First-principles data

r2SCAN+rVV10 predicts that the ligand transfer F* + BBr3 → Br* + BFBr2, which hands Br to a top In atom (originally bonded to 6 F) on InF3 (01-12) (simulation cell with a 1.17 nm² cross-section parallel to the surface) has a zero-point correction to the adsorption energy before reaction of 0.03 eV and a zero-point energy correction to the reaction energy, from separated reactants to separated products of 0.02 eV. DFT-r2SCAN predicts that C on Ga's site at the As core of the Lomer edge dislocation in GaAs (space group F-43m) (Burgers vector 1/2⟨110⟩, line along ⟨110⟩, glide plane (001), core structure: 5/7 ring, one defect per 16.0 Å of line) (remark: this method missed its lab check in Si; includes the potential of a charged line, which depends on the cell; the crystal between the cell's cores is strongly sheared) has a segregation energy to the dislocation with EF at VBM + 0.24 eV, sign chosen so that positive means attraction of 1.14 eV and a segregation energy to the dislocation with EF at VBM + 0.37 eV, sign chosen so that positive means attraction of 1.14 eV. BEEF-vdW on rev-vdW-DF2 geometries gives an ordered monolayer of the carboxylic acid C7H5F9O2 (R-COOH → RCOO* + ½ H2, R = 1H,1H,2H,2H-perfluorohexyl) on Ni(111) (clean surface) (surface density 2.75 molecules per nm², 1 in each cell) (remark: not checked against measurements; uncertain by about 0.2 μB) a m_spin(coated FM slab) − m_spin(uncoated FM slab) of 0.1 μB per molecule. r2SCAN+rVV10 predicts that the band of the bend of OH bonded to Ge (mixed with the antisymmetric N-C stretch of CH3 bonded to N; rock of CH3 bonded to N; one mode per cell) at the reacting site after the step O-H* + Hf(NMe2)4 → O-Hf(NMe2)3* + HNMe2 on Ge(100)-(2×1) with 0.5 ML OH and 0.5 ML H (one of each on every dimer, OH all on one side of the row) (cell covering 1.3 square nanometres) (remark: the product may have lower forms) has a participation of the named motion in the band of 61 %. DFT-HSE06 predicts that a pair made of a Zn-for-Sn substitution and a Nb-for-Sn substitution in tetragonal rutile SnO2 (charge +1, spin 1, about C1 symmetry, nucleus: Sn with 6 O at 2.02 to 2.20 Å, 4.93 Å from the atom with the most spin) (remark: the isotropic part lacks core polarization) has a smallest-magnitude ¹¹⁹Sn A-tensor principal component of 63.5 MHz, an A(¹¹⁹Sn) principal value (middle in magnitude) of 66.3 MHz and a principal ¹¹⁹Sn hyperfine coupling constant of largest magnitude of 74.0 MHz. DFT-r2SCAN gives an O atom (bonded to 3 In and 1 Ga; 3.74 Å from the defect) at an O vacancy holding two H (charge 0; as two H on metals; the missing O was bonded to 2 Ga and 1 Zn; nearest metals Zn at 1.7 Å, Ga at 1.9 Å, Ga at 2.1 Å, Ga at 3.1 Å and Zn at 3.3 Å) in amorphous mixed oxide of indium, gallium and zinc in the atomic proportions 1:2:1 (remark: not checked against measurements; a learned potential made the glass; with the core hole its sign may differ) an O 1s binding energy shift in the initial-state approximation, relative to the O mean in the pristine film of 0.22 eV and an initial-state oxygen 1s core-electron binding energy minus that of the same atom without the defect of 0.02 eV. DFT-r2SCAN gives grain-boundary Zn in fcc Cu, S11 (332)[1-10] symmetric tilt boundary (solute swapped for a Cu atom 1.1 Å from the plane of the boundary, one per 1.20 nm² of boundary area) (remark: this method missed its lab check) an E_seg relative to a substitutional site in bulk Cu (negative if bound) of -0.07 eV. rev-vdW-DF2 predicts that the reaction TiCpCl3* → TiCpCl2* + Cl* on Si/Ti-terminated C54-TiSi2(131) (axes a < b < c) (remark: the barrier may be too low, as DFT didn't follow the whole path; it probably has a faster way to split) has a transition-state Ti–Cl bond length for the bond being broken of 2.79 Å, a magnitude of the TS imaginary frequency with the slab atoms held fixed of 30 cm^-1, a net Bader charge of the adsorbate at the transition state of -0.79 e and a ΔE_ZPE‡ for the forward reaction of 0.00 eV.